compound	space group	case	functional	remark	result
SiO$_{2}$ (amorphous, 4.1 surface F per nm²)	-	C atom (bonded to H and 2 N; C-N 1.31 to 1.36 Å) of intact adsorbed 1,2,4-triazole, coverage 0.69 per nm²	r2SCAN ΔSCF on r2SCAN+rVV10 geometries	not checked against measurements; one small patch, and a learned potential made the glass; the surface is metastable, as it has a lower form	core-level C 1s binding-energy shift (relative to C bonded to H and 2 N in gaseous triazole, 1.32 and 1.36 Å from its heavy neighbours) 1.05 eV; initial-state part of the C 1s shift (relative to C bonded to H and 2 N in gaseous triazole, 1.32 and 1.36 Å from its heavy neighbours) 1.84 eV; final-state (screening) part of the C 1s shift (relative to C bonded to H and 2 N in gaseous triazole, 1.32 and 1.36 Å from its heavy neighbours) -0.79 eV
hydroxyl-covered hexagonal La$_{2}$O$_{3}$(0001) bearing 10.0 OH groups per square nanometer	-	C atom (in C6H19N3OTa; bonded to 3 H and N; one of 6 alike) of the adsorbed product of the step O-Ta(NMe2)4* + H2O → O-Ta(NMe2)3(OH)* + HNMe2 (earlier: Ta(NMe2)5 binds at O-H and loses NMe2 as HNMe2), coverage 0.83 per nm²	r2SCAN ΔSCF on r2SCAN+rVV10 geometries	not checked against measurements; one of several forms of this termination; the surface is metastable, as it has a lower form; the product may have lower forms; a little less sure, as it converged slowly	ΔE$_{B}$(C 1s) relative to C bonded to 3 H and N in the free Ta(NMe2)5 molecule -1.47 eV; final-state (screening) part of the C 1s shift (relative to C bonded to 3 H and N in gaseous Ta(NMe2)5) -0.75 eV
fluorinated monoclinic HfO2(001), with 7.6 bridging F per nm²	-	C atom (bonded to 2 O and C) of intact adsorbed acetic acid, coverage 0.95 per nm²	HSE06 ΔSCF on r2SCAN+rVV10 geometries	not checked against measurements; one of several forms of this termination; the surface is metastable, as it has a lower form; less sure, as electrons probably drifted into a level that the hole pulls down	C 1s binding energy shift relative to C bonded to 2 O and C in gas-phase AcOH 0.13 eV
clean β-Si$_{3}$N$_{4}$(0001) slab	-	C atom (in C6H18N3Si; bonded to 3 H and N; C-N 1.50 Å; one of 4 alike) of reacted SiH(NMe2)3 (split into C6H18N3Si (on N and Si) and H (on N)), coverage 0.67 per nm²	PBEsol ΔSCF on r2SCAN+rVV10 geometries	not checked against measurements; the surface is metastable, as it has a lower form; other products may be lower	ΔE$_{B}$(C 1s) relative to gas-phase 3DMAS (C bound to 3 H and N) 0.08 eV
4H-SiC/SiO$_{2}$ heterostructure formed on the polar faces	-	C atom (bonded to 1 C at 1.37 Å and 2 Si at 1.78 Å; bonded to the added C; 5.9 Å into the 4H-SiC from the interface at the Si face (0001) of 4H-SiC) at interstitial C (charge 0; spin moment 2 μB; 6.8 Å into the 4H-SiC from the interface at the Si face (0001) of 4H-SiC) in a stack	HSE06 ΔSCF	atoms' shifts narrowly missed their lab check; one small model of the interface; the mean of any spin-split line	E$_{B}$(C 1s) − ⟨E$_{B}$⟩(C 1s inside defect-free 4H-SiC) -0.31 eV
Ir(111) with one fcc-bound O atom per four top-layer Ir atoms (2×2 periodicity)	-	C atom (bonded to H, 2 C and Ir; C-C 1.43 to 1.51 Å, C-Ir 2.18 Å; one of 4 alike) of intact adsorbed (1,3-cyclohexadiene)(methylcyclopentadienyl)iridium, coverage 0.98 per nm²	RPBE ΔSCF on r2SCAN+rVV10 geometries	not checked against measurements; partly dissociated, with a bond stretched by over 18%; a bond of the surface opens	core-level C 1s binding-energy shift (relative to C bonded to H, 2 C and Ir in gaseous Ir(MeCp)(chd), a mean over 4 such atoms, after adding the adsorbate-free surface's work function) -0.05 eV
Pt(111), with a quarter layer of O in fcc hollows (2×2)	-	C atom (in C10H9Ru; bonded to H, 2 C and Ru; one of 9 alike) of the adsorbed product of the step RuCp2 → C10H9Ru* + H* (RuCp2 dissociates at a C-H bond of a ring), coverage 0.94 per nm²	r2SCAN ΔSCF on r2SCAN+rVV10 geometries	not checked against measurements; the program warned about the relaxation's electronic state; the product may have lower forms	work-function-corrected C 1s BE shift (adsorbate-free surface Φ added) relative to C bonded to H, 2 C and Ru in gas-phase Ru(C5H5)2 0.66 eV; initial-state part of the C 1s shift (relative to C bonded to H, 2 C and Ru in gaseous RuCp2, after adding the adsorbate-free surface's work function) 2.59 eV; final-state (screening) part of the C 1s shift (relative to C bonded to H, 2 C and Ru in gaseous RuCp2, after adding the adsorbate-free surface's work function) -1.93 eV
Mo(110)-(2×1) with 0.5 ML of O in threefold hollow sites	-	C atom (in C12H10Co2O6; bonded to O, C and 2 Co) of reacted dicobalt hexacarbonyl tert-butylacetylene (rearranged), coverage 0.55 per nm²	r2SCAN ΔSCF on r2SCAN+rVV10 geometries	not checked against measurements; other products may be lower	core-level C 1s binding-energy shift (relative to C bonded to O and Co in gaseous CCTBA, a mean over 6 such atoms, after adding the adsorbate-free surface's work function) -2.84 eV; initial-state part of the C 1s shift (relative to C bonded to O and Co in gaseous CCTBA, a mean over 6 such atoms, after adding the adsorbate-free surface's work function) 0.03 eV; final-state (screening) part of the C 1s shift (relative to C bonded to O and Co in gaseous CCTBA, a mean over 6 such atoms, after adding the adsorbate-free surface's work function) -2.87 eV
bare Co(0001)	-	C atom (bonded to 3 H and N; one of 2 alike) of intact adsorbed 1,3-dimethylimidazol-2-ylidene, coverage 1.19 per nm²	RPBE ΔSCF on r2SCAN+rVV10 geometries	not checked against measurements; the hole is probably overscreened in this small cell	core-level C 1s binding-energy shift (relative to C bonded to 3 H and N in gaseous IMe, after adding the adsorbate-free surface's work function) -0.96 eV
Ru(0001) with a quarter monolayer of atomic oxygen adsorbed at hcp hollows in a (2×2) arrangement	-	C atom (in a molecule with no bond to the surface; bonded to 3 H and Si; 1.5 Å above the adsorbate-free surface's top heavy atom) of intact adsorbed SiMe3(OMe), coverage 0.99 per nm²	r2SCAN ΔSCF on r2SCAN+rVV10 geometries	not checked against measurements	core-level C 1s binding-energy shift (relative to C bonded to 3 H and Si in gaseous SiMe3(OMe), after adding the adsorbate-free surface's work function) -0.80 eV; initial-state part of the C 1s shift (relative to C bonded to 3 H and Si in gaseous SiMe3(OMe), after adding the adsorbate-free surface's work function) 1.70 eV; final-state (screening) part of the C 1s shift (relative to C bonded to 3 H and Si in gaseous SiMe3(OMe), after adding the adsorbate-free surface's work function) -2.50 eV
clean m-ZrO$_{2}$(-111)	-	C atom (in C4H9S; bonded to 2 H and 2 C; 2.7 Å above the adsorbate-free surface's top heavy atom) of reacted BuSH (split into C4H9S (on Zr) and H (on O)), coverage 0.75 per nm²	HSE06 ΔSCF on r2SCAN+rVV10 geometries	not checked against measurements; other products may be lower	core-level C 1s binding-energy shift (relative to C bonded to 2 H and 2 C in gaseous BuSH, 1.52 and 1.53 Å from its heavy neighbours) -0.98 eV
TiSi$_{2}$(001) (Strukturbericht C54, clean surface)	-	C atom (in C9H24N3Ti; bonded to 3 H and N; C-N 1.44 Å) of reacted Ti(NEtMe)4 (split into C9H24N3Ti (on Si and Ti) and C3H8N (on Ti)), coverage 0.64 per nm²	r2SCAN ΔSCF on r2SCAN+rVV10 geometries	not checked against measurements; the thin slab distorts; the surface is metastable, as it has a lower form; other products may be lower	core-level C 1s binding-energy shift (relative to C bonded to 3 H and N in gaseous Ti(NEtMe)4, a mean over 4 such atoms, after adding the adsorbate-free surface's work function) -1.17 eV; initial-state part of the C 1s shift (relative to C bonded to 3 H and N in gaseous Ti(NEtMe)4, a mean over 4 such atoms, after adding the adsorbate-free surface's work function) 1.03 eV; final-state (screening) part of the C 1s shift (relative to C bonded to 3 H and N in gaseous Ti(NEtMe)4, a mean over 4 such atoms, after adding the adsorbate-free surface's work function) -2.20 eV
clean β-Ga$_{2}$O$_{3}$(010) slab	-	C atom (in C3H9Si; bonded to 3 H and Si; one of 3 alike) of reacted SiHMe3 (split into C3H9Si (on O) and H (on Ga)), coverage 0.73 per nm²	PBEsol ΔSCF on r2SCAN+rVV10 geometries	not checked against measurements; the surface is metastable, as it has a lower form; other products may be lower	core-level C 1s binding-energy shift (relative to C bonded to 3 H and Si in gaseous SiHMe3) -0.19 eV
hydroxylated (0001) surface of α-Al$_{2}$O$_{3}$ with a bridging OH density of 15.3 nm⁻²	-	C atom (in CH2Al; bonded to 2 H and Al) of the adsorbed product of the step O-AlMe2* → O-Al(CH2)* + CH4 (earlier: AlMe3 monomer binds at O-H and loses Me as CH4), coverage 0.73 per nm²	r2SCAN ΔSCF on r2SCAN+rVV10 geometries	not checked against measurements; the product may have lower forms	C 1s core-level shift with respect to C bound to 3 H and Al in gaseous TMA -4.84 eV; ΔBE_initial(C 1s) vs. C bonded to 3 H and Al in AlMe3(g) -2.80 eV; screening contribution to the C 1s CLS relative to gas-phase trimethylaluminum (C bonded to 3 H and Al) -2.04 eV
clean anatase TiO$_{2}$(101) surface	-	C atom (bonded to H, 2 C and Mg; one of 2 alike) of intact adsorbed MgCp2, coverage 0.86 per nm²	r2SCAN ΔSCF on r2SCAN+rVV10 geometries	not checked against measurements; partly dissociated, with a bond stretched by over 18%	C 1s binding energy shift relative to C bonded to H, 2 C and Mg in gas-phase MgCp2 -1.16 eV; initial-state term of the C 1s core-level shift versus C with H, 2 C and Mg neighbours in MgCp2 vapour 0.31 eV; final-state component of the C 1s core-level shift (CLS) vs. C bonded to H, 2 C and Mg in gas-phase magnesocene -1.47 eV
bare Si0.5Ge0.5(100), with buckled dimers (p(2×2))	-	C atom (in C2H5; bonded to 2 H and C, and to Si of the surface) of reacted ZnEt2 (split into C2H5Zn (on Ge) and C2H5 (on Si)), coverage 0.82 per nm²	HSE06 ΔSCF on r2SCAN+rVV10 geometries	not checked against measurements; one random arrangement of the alloy; other products may be lower	core-level binding-energy shift of C 1s with respect to C bonded to 2 H, C and Zn in ZnEt2 vapor -0.61 eV
uncovered (110) face of tungsten	-	C atom (in C8H24N4Ta; bonded to 3 H and N; C-N 1.46 Å) of reacted Ta(NMe2)5 (split into C8H24N4Ta (on W) and C2H6N (on W)), coverage 0.88 per nm²	r2SCAN ΔSCF on r2SCAN+rVV10 geometries	not checked against measurements; other products may be lower	C 1s binding energy plus the adsorbate-free surface's work function, minus the 1s binding energy of C bonded to 3 H and N in gas-phase Ta(NMe2)5 -0.18 eV
clean AlN(10-10) surface	-	C atom (in C2H6N; bonded to 3 H and N; C-N 1.42 Å) of reacted HfCp(NMe2)3 (split into C9H17HfN2 (on Al and N) and C2H6N (on Al)), coverage 0.59 per nm²	r2SCAN ΔSCF on r2SCAN+rVV10 geometries	not checked against measurements; other products may be lower	XPS C 1s chemical shift referenced to C bonded to 3 H and one N in gaseous tris(dimethylamido)cyclopentadienylhafnium -0.29 eV; C 1s XPS binding energy shift due to initial-state effects, relative to C attached to 3 H and N in HfCp(NMe2)3 precursor vapor 1.06 eV; core-hole screening contribution to the C 1s BE shift (referenced to C with 3 H and one N as bonded neighbors in HfCp(NMe2)3 vapor) -1.35 eV
clean GaAs(110) surface	-	C atom (bonded to 2 F and C, and to As of the surface) of intact adsorbed hexafluorobutadiene, coverage 0.74 per nm²	PBEsol ΔSCF on r2SCAN+rVV10 geometries	not checked against measurements	C 1s binding energy shift relative to C bonded to 2 F and C in gas-phase C$_{4}$F$_{6}$ -2.05 eV
bare Ge(100), with buckled dimers (p(2×2))	-	C atom (bonded to O and 2 Co) of intact adsorbed dicobalt hexacarbonyl tert-butylacetylene, coverage 0.78 per nm²	r2SCAN ΔSCF on r2SCAN+rVV10 geometries	not checked against measurements; partly dissociated, with a bond stretched by over 18%; less sure, as electrons probably drifted into a level that the hole pulls down	core-level C 1s binding-energy shift (relative to C bonded to O and Co in gaseous CCTBA, a mean over 6 such atoms) -1.86 eV; final-state (screening) part of the C 1s shift (relative to C bonded to O and Co in gaseous CCTBA, a mean over 6 such atoms) -1.95 eV
TiN(111) with NH adsorbed at 100% of the lattice positions that the next N atoms would occupy	-	C atom (bonded to H, O and 2 C) of intact adsorbed AlMe2(OiPr), coverage 1.08 per nm²	PBEsol ΔSCF on r2SCAN+rVV10 geometries	not checked against measurements; an idealized termination; the hole is probably overscreened in this small cell	core-level C 1s binding-energy shift (relative to C bonded to H, O and 2 C in gaseous AlMe2(OiPr), after adding the adsorbate-free surface's work function) -2.28 eV
BN	F-43m	C on B's site next to C on B's site, charge 0, atom: C with 3 N at 1.47 Å and 1 C at 1.53 Å, part of the defect	HSE06 ΔSCF on r2SCAN geometries	such values missed their lab check	ΔE$_{B}$(C 1s) relative to C_N (q = -1) 7.88 eV
bare zinc-blende ZnS(110)	-	C atom (bonded to 3 H and C) of intact adsorbed EtOH, coverage 0.82 per nm²	HSE06 ΔSCF on r2SCAN+rVV10 geometries	not checked against measurements	core-level shift of C 1s with respect to the C bonded to 3 H and C in gaseous ethanol -0.10 eV
4H-SiC	P63mc	Al on Si's site next to C on Si's site, 4H polytype, charge -1, on the Si site with 4 C at 1.88 to 1.89 Å, atom: C with 3 Si at 1.84 to 1.85 Å and 1 Al at 1.97 Å, 2.0 Å from the defect	HSE06 ΔSCF on r2SCAN geometries	such values missed their lab check	C 1s binding energy shift with respect to the corresponding site in the pristine bulk -1.13 eV; C 1s XPS chemical shift vs. the mean of all carbon sites in the defect-free crystal -1.15 eV
ordered Hf$_{0.5}$Zr$_{0.5}$O$_{2}$	Pc, no. 7	complex formed by Si replacing Hf and C replacing O, polar orthorhombic phase, Hf and Zr in alternate (001) planes, charge +2, on the O site with 2 Hf at 2.12 to 2.24 Å and 2 Zr at 2.15 to 2.26 Å, atom: C with 2 O at 1.45 to 1.50 Å, 1 Si at 1.87 Å and 2 Zr at 2.43 to 2.82 Å, part of the defect	r2SCAN ΔSCF	such values missed their lab check	ΔE$_{B}$(C 1s) relative to C_O (q = -2) 6.10 eV; initial-state term of ΔE$_{B}$(C 1s) (reference: C on the O site, defect charge -2) 5.47 eV; core-hole screening contribution to the C 1s binding-energy shift with respect to substitutional C_O with charge -2 0.63 eV